{"formula": "FeSnSe₃", "sg": "P1̄, no. 2", "xc": "r2SCAN+rVV10", "atomic volume [A^3/atom]": 25.6}